| Compound | Symmetry | Functional | Mass density [g/cm3] | Decomposition energy ΔEd (compound minus competing phases) [meV/atom] | Crystal binding energy relative to isolated atoms [eV/atom] | expt. |
|---|---|---|---|---|---|---|
| SnNa₄Se₄ | P4̄3m | r2SCAN+rVV10 | 3.40 | 219 | 2.96 | SnNa4Se4 (tetragonal): density = 3.61 g/cm³ (single crystal, calculated from X-ray cell) |